First-principles data

| formula | space group | case | method | result |
|---|---|---|---|---|
| AuPd | R-3m | +0.5% biaxial strain in the (0001) plane | PBEsol | near-Fermi-level density of states (DOS, window half-width ≈ 0.2 eV) 0.656 states/eV per atom; average v_F 5.074 10⁵ m/s; energy relative to the unstrained structure 0.649 meV per atom; mean biaxial stress (tension positive) 1.313 GPa |
| Pb2CGe | P-4m2 | - | r²SCAN | near-Fermi-level density of states (DOS, window half-width ≈ 0.2 eV) 0.275 states/eV per atom; average v_F 4.374 10⁵ m/s; G_H 19.93 GPa; Hill-averaged Young's modulus 53.66 GPa; elastic stiffness c11 75.54 GPa; elastic stiffness c12 53.33 GPa |